Calculated properties

formula	theory	valence offset (film less substrate) [eV]	conduction offset (film less substrate) [eV]
Ga4GeO8(001) grown on CuCrO2(1-102)	r²SCAN+rVV10 with HSE06 band edges	-2.26	-1.27